{"formula": "La2CdZnAs2O2", "sg": "P-4m2", "case": "neutral Zn vacancy, 32-atom cell, chemical potentials of the pure elements", "xc": "r2SCAN", "remark": "doubtful", "defect formation energy [eV]": 1.3}
{"formula": "Pb5HgTe6", "sg": "C2/m", "case": "neutral Pb vacancy (site 3 of 3), 36-atom cell, from the pure elements", "xc": "optB86b-vdW", "remark": "doubtful: it includes the strain energy of another functional's geometry", "defect formation energy [eV]": 1.8}
{"formula": "ZrTiN2", "sg": "I41/amd", "case": "neutral Ti-on-Zr antisite, 32-atom cell, chemical potentials of the pure elements", "xc": "rVV10", "remark": "doubtful: it includes the strain energy of another functional's geometry", "defect formation energy [eV]": -0.2}
{"formula": "Sc2ZrPd3", "sg": "P4/mmm", "case": "neutral interstitial B atom, 24-atom cell, chemical potentials of the pure elements", "xc": "PBEsol", "defect formation energy [eV]": -0.4}
{"formula": "Zr2AuAg", "sg": "P4/mmm", "case": "neutral interstitial C atom, 32-atom cell, chemical potentials of the pure elements", "xc": "PBEsol", "defect formation energy [eV]": -0.2}
{"formula": "HfZr4MoN6", "sg": "Pm", "case": "neutral Mo-on-Zr antisite (site 2 of 4), 24-atom cell, chemical potentials of the pure elements", "xc": "HSE06", "remark": "doubtful: it includes the strain energy of another functional's geometry", "defect formation energy [eV]": 3.7}
{"formula": "BaCo2B2", "sg": "I4/mmm", "case": "neutral interstitial C atom, 25-atom cell, chemical potentials of the pure elements", "xc": "PET-OMat-S (machine-learned potential)", "defect formation energy [eV]": 0.9}
{"formula": "Cd6HgTe7", "sg": "R3m", "case": "neutral Cd vacancy (site 5 of 6), 42-atom cell, chemical potentials of the pure elements", "xc": "r2SCAN", "defect formation energy [eV]": 2.9}
{"formula": "NaHgSe", "sg": "C2/m", "case": "neutral Na-on-Hg antisite, 24-atom cell, chemical potentials of the pure elements", "xc": "TM", "remark": "doubtful: it includes the strain energy of another functional's geometry", "defect formation energy [eV]": -0.2}
{"formula": "SrCuGaN", "sg": "P4/nmm", "case": "neutral N-on-Ga antisite, 32-atom cell, chemical potentials of the pure elements", "xc": "PBEsol", "defect formation energy [eV]": 1.6}
{"formula": "GeSi13", "sg": "R3", "case": "neutral Si interstitial, 28-atom cell, Si-rich", "xc": "r2SCAN", "defect formation energy [eV]": 4.1}
{"formula": "PuNTe", "sg": "P4/nmm", "case": "neutral N vacancy, 24-atom cell, chemical potentials of the pure elements", "xc": "SevenNet-l3i5 (machine-learned potential)", "remark": "doubtful: it includes the strain energy of another functional's geometry", "defect formation energy [eV]": 1.4}